Calculated properties

1. Pb3Se2Te (Immm, no. 71), -0.8% uniaxial strain along [010]: PET-OMat-S (machine-learned potential) atomic volume 31.6 Å3/atom